Computed values

Calculations on CdInGaTe4 (space group P222) with PBEsol+D3(BJ) yield an isotropic aggregate VS of 1.709 km/s and an elastic-constant Debye temperature TD of 180.3 K.